Crystal, Symmetry, System, Functional, Remark, Result
B20 CoSi, -, "(001) facet, t_film = 4.4 Å", RPBE, doubtful: it includes the strain energy of another functional's geometry, surface energy 1.6 J/m2
HgZnSeTe, P3m1, "neutral Hg interstitial, 36-atom cell", HSEsol, -, largest spin moment on one atom 0.000 μB
lonsdaleite (C), P63/mmc, "(10-11) surface, 6.8 Å film, hydrogen-capped", WC, doubtful: it includes the strain energy of another functional's geometry, surface energy relative to the bulk and H2 molecules -0.936 J/m²
anti-CdI2-type Ti₂O, -, "(10-10) facet, t_film = 5.2 Å", DFT (LDA), -, surface energy 3.0 J/m2